DFT results

Crystal & System & Theory & Remark & Electric quadrupole coupling constant C_Q of the O-17 nucleus [MHz] \\
\hline
a-InGaZnO$_{4}$ at a low density of 4.75 g/cm³ & O atom (bonded to 1 In and 2 Ga; 2.53 Å from the defect) at an O vacancy (charge +2; the missing O was bonded to 2 Ga and 1 Zn; nearest metals Ga at 2.5 Å, Ga at 2.9 Å, Zn at 3.0 Å, Ga at 3.6 Å and In at 3.8 Å) & HSE06 on r²SCAN geometries & such values missed their lab check; a learned potential made the glass & 5.77 \\